Simulation summary

C15 ScAl$_2$ in Fd$\bar{3}$m, No. 227 by r2SCAN → r2SCAN resistivity of a square wire of width 8 nm at 300 K, including any spin-orbit correction 32.1 μΩ-cm, r2SCAN Drude scattering time τ of electrons at 300 K, including any SOC correction 17.4 fs, Ziman resistivity ρ$_e$-ph at T = 77 K 1.45 μΩ-cm, Drude plasma frequency from r2SCAN, SOC-corrected where applicable 4.17 eV, relative increase in electron-phonon resistivity with temperature at 300 K in r²SCAN (spin-orbit correction included, if any) 0.398 % per K, ratio of worst-direction to best-direction resistivity in r2SCAN, after any SOC correction 1.00
CrB-type ScSi in Cmcm, No. 63, spin-orbit: if heavy by r2SCAN → r2SCAN resistivity of a square wire of width 8 nm at 300 K, including any spin-orbit correction 13.5 μΩ-cm
calcium gallium germanide CaGaGe in P6$_3$/mmc, No. 194 by r2SCAN → r2SCAN resistivity of a square wire of width 8 nm at 300 K, including any spin-orbit correction 98.7 μΩ-cm, r2SCAN Drude scattering time τ of electrons at 300 K, including any SOC correction 8.8 fs, Ziman resistivity ρ$_e$-ph at T = 77 K 21.96 μΩ-cm, Drude plasma frequency from r2SCAN, SOC-corrected where applicable 2.24 eV, relative increase in electron-phonon resistivity with temperature at 300 K in r²SCAN (spin-orbit correction included, if any) 0.349 % per K, ratio of worst-direction to best-direction resistivity in r2SCAN, after any SOC correction 1.88
magnesium indium nitride Mg$_2$InN in P6$_3$/mmc, No. 194 by r2SCAN → r2SCAN resistivity of a square wire of width 8 nm at 300 K, including any spin-orbit correction 42.2 μΩ-cm, r2SCAN Drude scattering time τ of electrons at 300 K, including any SOC correction 4.9 fs, phonon-limited resistivity at 77 K from the Ziman formula (r2SCAN, including any spin-orbit correction) 9.11 μΩ-cm, Drude plasma frequency from r2SCAN, SOC-corrected where applicable 4.88 eV, relative increase in electron-phonon resistivity with temperature at 300 K in r²SCAN (spin-orbit correction included, if any) 0.348 % per K, ratio of the largest to the smallest principal resistivity 7.17
Li5MgIn2 in R-3m, spin-orbit: if heavy by r2SCAN → r2SCAN resistivity of a square wire of width 8 nm at 300 K, including any spin-orbit correction 22.9 μΩ-cm
LiZr$_2$Rh$_3$ intermetallic in P4/mmm, No. 123, spin-orbit: if heavy by r2SCAN → r2SCAN resistivity of a square wire of width 8 nm at 300 K, including any spin-orbit correction 34.9 μΩ-cm
Ag$_8$Cd intermetallic in I4/mmm, No. 139 by r2SCAN → r2SCAN resistivity of a square wire of width 8 nm at 300 K, including any spin-orbit correction 11.8 μΩ-cm, r2SCAN Drude scattering time τ of electrons at 300 K, including any SOC correction 24.8 fs, Ziman resistivity ρ$_e$-ph at T = 77 K 0.52 μΩ-cm, Drude plasma frequency from r2SCAN, SOC-corrected where applicable 8.70 eV, relative increase in electron-phonon resistivity with temperature at 300 K in r²SCAN (spin-orbit correction included, if any) 0.346 % per K, ratio of worst-direction to best-direction resistivity in r2SCAN, after any SOC correction 1.04
Ca2Al3Ge in Cm, spin-orbit: if heavy by r2SCAN → r2SCAN resistivity of a square wire of width 8 nm at 300 K, including any spin-orbit correction 56.0 μΩ-cm
Nb$_2$CAs MAX phase in P6$_3$/mmc, No. 194 by r2SCAN → r2SCAN resistivity of a square wire of width 8 nm at 300 K, including any spin-orbit correction 25.9 μΩ-cm, r2SCAN Drude scattering time τ of electrons at 300 K, including any SOC correction 10.3 fs, Ziman resistivity ρ$_e$-ph at T = 77 K 1.85 μΩ-cm, Drude plasma frequency from r2SCAN, SOC-corrected where applicable 5.13 eV, relative increase in electron-phonon resistivity with temperature at 300 K in r²SCAN (spin-orbit correction included, if any) 0.411 % per K, ratio of worst-direction to best-direction resistivity in r2SCAN, after any SOC correction 1.37
titanium vanadium carbide TiV$_2$C$_2$ in R$\bar{3}$m, No. 166, spin-orbit: if heavy by r2SCAN → r2SCAN resistivity of a square wire of width 8 nm at 300 K, including any spin-orbit correction 40.1 μΩ-cm
BaSi in Cmcm, spin-orbit: if heavy by r2SCAN → r2SCAN resistivity of a square wire of width 8 nm at 300 K, including any spin-orbit correction 59.0 μΩ-cm
α-MoSi$_2$ by r2SCAN → r2SCAN resistivity of a square wire of width 8 nm at 300 K, including any spin-orbit correction 26.6 μΩ-cm, r2SCAN Drude scattering time τ of electrons at 300 K, including any SOC correction 63.0 fs, phonon-limited resistivity at 77 K from the Ziman formula (r2SCAN, including any spin-orbit correction) 1.03 μΩ-cm, plasma energy ħω_p (r2SCAN) 2.31 eV, relative increase in electron-phonon resistivity with temperature at 300 K in r²SCAN (spin-orbit correction included, if any) 0.433 % per K, ratio of worst-direction to best-direction resistivity in r2SCAN, after any SOC correction 1.44
barium niobium oxide Ba$_4$Nb$_3$O$_{10}$ in I4/mmm, No. 139 by r2SCAN → r2SCAN resistivity of a square wire of width 8 nm at 300 K, including any spin-orbit correction 23.0 μΩ-cm, τ$_{Drude}$(300 K) 20.0 fs, phonon-limited resistivity at 77 K from the Ziman formula (r2SCAN, including any spin-orbit correction) 1.37 μΩ-cm, plasma energy ħω_p (r2SCAN) 3.48 eV, relative increase in electron-phonon resistivity with temperature at 300 K in r²SCAN (spin-orbit correction included, if any) 0.476 % per K, ratio of worst-direction to best-direction resistivity in r2SCAN, after any SOC correction 7.90
cobalt nickel silicide Co$_3$NiSi$_8$ in Pm$\bar{3}$m, No. 221 by r2SCAN → r2SCAN resistivity of a square wire of width 8 nm at 300 K, including any spin-orbit correction 23.3 μΩ-cm, τ$_{Drude}$(300 K) 16.4 fs, phonon-limited resistivity at 77 K from the Ziman formula (r2SCAN, including any spin-orbit correction) 0.70 μΩ-cm, plasma energy ħω_p (r2SCAN) 5.91 eV, relative increase in electron-phonon resistivity with temperature at 300 K in r²SCAN (spin-orbit correction included, if any) 0.423 % per K, ratio of worst-direction to best-direction resistivity in r2SCAN, after any SOC correction 1.00
Y4As3 in R-3m by r2SCAN → r2SCAN resistivity of a square wire of width 8 nm at 300 K, including any spin-orbit correction 69.3 μΩ-cm, r2SCAN Drude scattering time τ of electrons at 300 K, including any SOC correction 19.6 fs, phonon-limited resistivity at 77 K from the Ziman formula (r2SCAN, including any spin-orbit correction) 8.81 μΩ-cm, plasma energy ħω_p (r2SCAN) 2.25 eV, relative increase in electron-phonon resistivity with temperature at 300 K in r²SCAN (spin-orbit correction included, if any) 0.354 % per K, ratio of worst-direction to best-direction resistivity in r2SCAN, after any SOC correction 5.97
Ti2CdN in P63/mmc, spin-orbit: if heavy by r2SCAN → r2SCAN resistivity of a square wire of width 8 nm at 300 K, including any spin-orbit correction 33.2 μΩ-cm
Pr$_2$GeAs in Cmcm, No. 63 by r2SCAN → r2SCAN resistivity of a square wire of width 8 nm at 300 K, including any spin-orbit correction 75.0 μΩ-cm, r2SCAN Drude scattering time τ of electrons at 300 K, including any SOC correction 11.4 fs, phonon-limited resistivity at 77 K from the Ziman formula (r2SCAN, including any spin-orbit correction) 13.09 μΩ-cm, Drude plasma frequency from r2SCAN, SOC-corrected where applicable 2.50 eV, relative increase in electron-phonon resistivity with temperature at 300 K in r²SCAN (spin-orbit correction included, if any) 0.349 % per K, ratio of the largest to the smallest principal resistivity 1.77
titanium nickel aluminum nitride Ti$_3$NiAl$_2$N in Fd$\bar{3}$m, No. 227 by r2SCAN → r2SCAN resistivity of a square wire of width 8 nm at 300 K, including any spin-orbit correction 124.8 μΩ-cm, r2SCAN Drude scattering time τ of electrons at 300 K, including any SOC correction 27.4 fs, Ziman resistivity ρ$_e$-ph at T = 77 K 5.34 μΩ-cm, Drude plasma frequency from r2SCAN, SOC-corrected where applicable 1.60 eV, relative increase in electron-phonon resistivity with temperature at 300 K in r²SCAN (spin-orbit correction included, if any) 0.426 % per K, ratio of worst-direction to best-direction resistivity in r2SCAN, after any SOC correction 1.00
Y4NiS3 in P2/c by r2SCAN → r2SCAN resistivity of a square wire of width 8 nm at 300 K, including any spin-orbit correction 110.9 μΩ-cm, τ$_{Drude}$(300 K) 14.2 fs, phonon-limited resistivity at 77 K from the Ziman formula (r2SCAN, including any spin-orbit correction) 16.04 μΩ-cm, plasma energy ħω_p (r2SCAN) 1.93 eV, relative increase in electron-phonon resistivity with temperature at 300 K in r²SCAN (spin-orbit correction included, if any) 0.357 % per K, ratio of worst-direction to best-direction resistivity in r2SCAN, after any SOC correction 1.67
calcium gallium nitride CaGaN in P4/nmm, No. 129 by r2SCAN → r2SCAN resistivity of a square wire of width 8 nm at 300 K, including any spin-orbit correction 21.1 μΩ-cm, r2SCAN Drude scattering time τ of electrons at 300 K, including any SOC correction 19.5 fs, phonon-limited resistivity at 77 K from the Ziman formula (r2SCAN, including any spin-orbit correction) 2.31 μΩ-cm, Drude plasma frequency from r2SCAN, SOC-corrected where applicable 4.22 eV, temperature coefficient of the phonon-limited resistivity at 300 K 0.377 % per K, ratio of worst-direction to best-direction resistivity in r2SCAN, after any SOC correction 8.90